| crystal | space group | case | functional | remark | transition level (7+/6+) above E_v [eV] | transition level (7+/6+) below E_c [eV] |
|---|---|---|---|---|---|---|
| β-gallium(III) oxide | C2/m | P_O center, on the O site with 4 Ga neighbours at a mean 2.01 Å, and after taking an electron on the O site with 3 Ga neighbours at a mean 1.87 Å, net spin 0 μB at charge +7 and 1 μB at charge +6 | HSE06 | it has rearranged away from the named sites; the same atoms are lower as another defect; one charge is never the lowest (negative U); an unsure charge correction | 1.67 | 2.54 |